First-principles data

Compound, Symmetry, System, Method, Remark, H self-force constant along the softest principal axis [eV/Å²], on-site force constant of H along the intermediate principal axis [eV/Å²], on-site force constant of H along the stiffest direction [eV/Å²]
4H-SiC, P63mc, "H on C's site, 4H polytype, quasi-cubic (k) C site, charge -1, H relaxed off the site", DFT (PBEsol), "from a small supercell, whose images affect the defect strongly; rough, as a distortion around the defect is nearly unstable", 2.2, 2.7, 11.9